We ran PBEsol+D3 on CsKAgSbCl6 (F-43m) (remark: doubtful: the cell and its end members may not have kept one structure) and found that its energy of mixing ΔE_mix (reference states: Cs2AgSbCl6 and K2AgSbCl6, both in space group Fm-3m) is 0.379 meV atom⁻¹.